GGA-PBE gives InGaO3 (Cm) (-1.2% uniaxial strain along [010]) a unit-cell edge length a of 12.96 Å, a lattice constant b of 3.232 Å, a unit-cell edge length c of 6.135 Å, a calculated density of 6.126 g/cm³, a mean nearest-neighbour distance of 1.964 Å and a shortest O–neighbor distance in the first coordination shell of 1.900 Å. GGA-PBEsol predicts that Al2RhRu (#123) has a unit-cell edge length a of 4.194 Å, a unit-cell edge length c of 2.983 Å, a calculated density of 8.164 g/cm³ and a mean nearest-neighbour distance of 2.573 Å. GGA-PBE predicts that Ge2Si5C5 (#8) (at 3 GPa) has a unit-cell edge length a of 14.60 Å, a lattice constant b of 3.250 Å, a unit-cell edge length c of 6.624 Å, a calculated density of 3.751 g/cm³, a mean nearest-neighbour distance of 1.880 Å and a shortest Ge–neighbor distance in the first coordination shell of 2.018 Å. PBE+U gives Cr2KRb3O5 (#15) a unit-cell edge length a of 7.589 Å, a lattice constant b of 17.32 Å, a unit-cell edge length c of 7.041 Å and a conventional unit cell angle β of 100.6 degrees.